Calculated properties

Within HSE, Co$_4$NbTaB$_4$ (space group Cmmm, #65) is found to have a speed of sound (longitudinal, polycrystalline) of 7.819 km s⁻¹, a S-wave velocity of the polycrystalline material of 4.639 km s⁻¹ and a Debye temperature (elastic) of 724.7 K.
Within HSE, AuAg$_2$Ta$_3$ (space group C2/m, #12) is found to have a speed of sound (longitudinal, polycrystalline) of 4.173 km s⁻¹, a S-wave velocity of the polycrystalline material of 2.034 km s⁻¹ and a Debye temperature (elastic) of 263.0 K.
Within GGA-PBEsol, Zn$_2$Cs$_2$AsP (space group C2/m, #12) is found to have a speed of sound (longitudinal, polycrystalline) of 3.731 km s⁻¹, a S-wave velocity of the polycrystalline material of 2.223 km s⁻¹ and a Debye temperature (elastic) of 239.7 K.
Within GGA-PBEsol, Mg4SiGeO8 (space group P3m1) is found to have a speed of sound (longitudinal, polycrystalline) of 7.488 km s⁻¹, a S-wave velocity of the polycrystalline material of 4.237 km s⁻¹ and a Debye temperature (elastic) of 635.3 K.
Within GGA-PBEsol, Ti$_2$WMoSi$_2$Ge$_6$ (space group C2, #5) is found to have a speed of sound (longitudinal, polycrystalline) of 5.928 km s⁻¹, a S-wave velocity of the polycrystalline material of 3.436 km s⁻¹ and a Debye temperature (elastic) of 462.8 K.
CdCu$_2$SiTe$_3$S (space group Cm, #8) was studied in GGA-PBEsol, where its speed of sound (longitudinal, polycrystalline) equals 4.060 km s⁻¹, its S-wave velocity of the polycrystalline material equals 2.065 km s⁻¹ and its Debye temperature (elastic) equals 236.1 K.
Ni$_3$CoAgNb (space group R3m, #160) was studied in r²SCAN, where its speed of sound (longitudinal, polycrystalline) equals 6.068 km s⁻¹, its S-wave velocity of the polycrystalline material equals 3.260 km s⁻¹ and its Debye temperature (elastic) equals 468.6 K.
Within GGA-PBEsol, CsRb3Pb4I12 (space group Pm) is found to have a speed of sound (longitudinal, polycrystalline) of 2.025 km s⁻¹, a S-wave velocity of the polycrystalline material of 1.082 km s⁻¹ and a Debye temperature (elastic) of 103.2 K.
Within GGA-PBEsol, ZnMg$_2$C$_3$N$_6$ (space group C2/m, #12) (remark: doubtful: it relaxed to a cell whose proportions differ from the given one's by over 8%) is found to have a speed of sound (longitudinal, polycrystalline) of 6.944 km s⁻¹, a S-wave velocity of the polycrystalline material of 2.992 km s⁻¹ and a Debye temperature (elastic) of 456.5 K.
Within GGA-PBEsol, Ta2TiMo9 (space group Immm) is found to have a speed of sound (longitudinal, polycrystalline) of 5.893 km s⁻¹, a S-wave velocity of the polycrystalline material of 3.017 km s⁻¹ and a Debye temperature (elastic) of 402.6 K.
Within r²SCAN, InGa$_2$B$_2$P$_5$ (space group Cm, #8) is found to have a speed of sound (longitudinal, polycrystalline) of 6.860 km s⁻¹, a S-wave velocity of the polycrystalline material of 4.125 km s⁻¹ and a Debye temperature (elastic) of 524.5 K.
CrV$_3$Mo$_2$Nb$_2$C$_4$ (space group I4mm, #107) was studied in GGA-PBEsol, where its speed of sound (longitudinal, polycrystalline) equals 7.965 km s⁻¹, its S-wave velocity of the polycrystalline material equals 4.583 km s⁻¹ and its Debye temperature (elastic) equals 672.9 K.
MoZr$_4$ (space group C2/m, #12) was studied in GGA-PBEsol, where its speed of sound (longitudinal, polycrystalline) equals 4.440 km s⁻¹, its S-wave velocity of the polycrystalline material equals 1.951 km s⁻¹ and its Debye temperature (elastic) equals 239.6 K.
InZr$_3$ (space group Pmmm, #47) was studied in GGA-PBEsol, where its speed of sound (longitudinal, polycrystalline) equals 4.611 km s⁻¹, its S-wave velocity of the polycrystalline material equals 2.397 km s⁻¹ and its Debye temperature (elastic) equals 286.2 K.
Al2In2PAsSb2 (space group Cm) was studied in MACE-MPA-0 (machine-learned potential), where its speed of sound (longitudinal, polycrystalline) equals 4.247 km s⁻¹, its S-wave velocity of the polycrystalline material equals 2.237 km s⁻¹ and its Debye temperature (elastic) equals 243.8 K.
AuPd$_2$V (space group Fmmm, #69) was studied in GGA-PBEsol, where its speed of sound (longitudinal, polycrystalline) equals 4.881 km s⁻¹, its S-wave velocity of the polycrystalline material equals 2.537 km s⁻¹ and its Debye temperature (elastic) equals 344.9 K.
Ru$_4$Ca$_2$Ge$_2$AsP (space group Amm2, #38) was studied in GGA-PBEsol, where its speed of sound (longitudinal, polycrystalline) equals 5.459 km s⁻¹, its S-wave velocity of the polycrystalline material equals 3.070 km s⁻¹ and its Debye temperature (elastic) equals 394.5 K.
Ga$_2$Pd (space group Fm$\bar{3}$m, #225) was studied in MACE-MPA-0 (machine-learned potential), where its speed of sound (longitudinal, polycrystalline) equals 3.543 km s⁻¹, its S-wave velocity of the polycrystalline material equals 1.359 km s⁻¹ and its Debye temperature (elastic) equals 174.9 K.
ZnPtZr (space group Cmcm, #63) was studied in GGA-PBEsol, where its speed of sound (longitudinal, polycrystalline) equals 4.563 km s⁻¹, its S-wave velocity of the polycrystalline material equals 2.170 km s⁻¹ and its Debye temperature (elastic) equals 282.5 K.
Ga4AlInAs2Sb4 (space group C2) was studied in GGA-PBEsol, where its speed of sound (longitudinal, polycrystalline) equals 4.214 km s⁻¹, its S-wave velocity of the polycrystalline material equals 2.385 km s⁻¹ and its Debye temperature (elastic) equals 261.6 K.
Within GGA-PBEsol, FeNi5Zn2C2 (space group I4/mmm) is found to have a speed of sound (longitudinal, polycrystalline) of 6.511 km s⁻¹, a S-wave velocity of the polycrystalline material of 3.310 km s⁻¹ and a Debye temperature (elastic) of 508.6 K.
HfCd$_6$O$_8$ (space group Fm$\bar{3}$m, #225) was studied in MACE-MPA-0 (machine-learned potential), where its speed of sound (longitudinal, polycrystalline) equals 4.700 km s⁻¹, its S-wave velocity of the polycrystalline material equals 2.356 km s⁻¹ and its Debye temperature (elastic) equals 323.4 K.
YSc5Se3S3 (space group Cm) was studied in GGA-PBEsol, where its speed of sound (longitudinal, polycrystalline) equals 6.149 km s⁻¹, its S-wave velocity of the polycrystalline material equals 3.570 km s⁻¹ and its Debye temperature (elastic) equals 442.3 K.
Within GGA-PBEsol, RuTe$_2$ (space group Pa$\bar{3}$, #205) (external pressure of 2 GPa) is found to have a speed of sound (longitudinal, polycrystalline) of 5.302 km s⁻¹, a S-wave velocity of the polycrystalline material of 3.071 km s⁻¹ and a Debye temperature (elastic) of 364.8 K.